Simulation summary

At the HSE06 on r2SCAN+rVV10 geometries level, layered hexagonal AlN co-doped with 16.7 cat% Ca and 16.7 cat% Ti, held flat (on a wurtzite-phase (0001) template at +1% epitaxial strain, single quasirandom Al32Ca8Ti8N48 supercell) (remark: not checked against measurements) shows a relative energy with respect to the wurtzite film of 274.2 meV per formula unit.